{"compound": "ScSb3Se6", "space_group": "R-3m, rhombohedral", "method": "HSE06 hybrid DFT", "remark": "doubtful: it includes the strain energy of another functional's geometry", "energy relative to the R3m ordering with 17% unlike pairs [meV/atom]": 2.225}